Computed values

We ran r2SCAN on monoclinic HgMgS₃Zn in Cm (remark: doubtful) and found that its hole mass (harmonic mean over directions) is 0.472 m_e. We ran LDA on trigonal PtS₄Sn in P3m1 (m/n superlattice, m = 1, n = 1) and found that its hole mass (harmonic mean over directions) is 1.187 m_e. We ran r2SCAN on monoclinic Na₂SbScSe₄ in P2/m (remark: doubtful) and found that its hole mass (harmonic mean over directions) is 0.361 m_e. We ran r2SCAN on orthorhombic CaCdMg₂O₄ in Cmmm and found that its hole mass (harmonic mean over directions) is 0.939 m_e and its energy of mixing from CaMg3O4 and CaCd3O4 in the Cmmm structure is 95.42 meV/atom. When Sr4B2O6BrCl in P3m1 is calculated with PBEsol, the hole mass (harmonic mean over directions) is 1.400 m_e, the shear modulus (Hill average) is 28.86 GPa, the Young's modulus (Hill average) is 74.14 GPa, the elastic constant C11 is 129.9 GPa and the elastic constant C12 is 46.33 GPa. When monoclinic As₃PSr₆ in Cm is calculated with PBEsol+D3, the hole mass (harmonic mean over directions) is 0.283 m_e. We ran PBEsol on rhombohedral KNO₃ in R3m (remark: doubtful) and found that its hole mass (harmonic mean over directions) is 3.400 m_e. We ran WC on trigonal Cd₃S₄Se₂Zn₃ in P3m1 and found that its hole mass (harmonic mean over directions) is 0.305 m_e.